Compound, Symmetry, System, Method, D(E) averaged from about 0.2 eV below to about 0.2 eV above E_F [states/eV per atom], Spin polarization near E_F [%], Maximum spin magnetic moment on a single atom [μB]
FeHf₂N, "P6₃/mmc, no. 194", constrained to the Hf₂GaN lattice, r2SCAN meta-GGA, 0.540, 4.75, 2.349